HfSSe in P2/m, freestanding sheet, 1 layer by HSE06@PBE -> electron affinity 4.81 eV